Pd2NiAu in #123 | optB86b-vdW | net magnetization 0.33 μ_B/atom
VSb3Se8 in R-3m, sheet, 1 layer | v2-sregTM | net magnetization 0.15 μ_B/atom